Simulation summary

YCl3 (yttrium chloride) (space group Cmcm)
functional: r²SCAN+D4
total magnetic moment per atom: 0.00 μB/atom

defect complex formed by inserting 1 F and 2 H into monoclinic HfO2 (+1 charge state, configuration 424458)
functional: PBEsol
energy change from the start: -0.75 eV